Crystal & Method & Energy of the lowest X or L valley above the Γ valley [eV] \\
\hline
InSb at −0.3% strain & HSE with spin-orbit coupling, exact exchange interpolated by composition & 0.687 \\
AlGa$_2$InSb$_4$ under +2% strain & HSE with spin-orbit coupling, exact exchange interpolated by composition & 0.149 \\
In4As3P at +0.5% strain & HSE with spin-orbit coupling, exact exchange interpolated by composition & 1.08 \\
Ga$_2$In$_2$As$_3$Sb under −1% strain & HSE with spin-orbit coupling, exact exchange interpolated by composition & 0.490 \\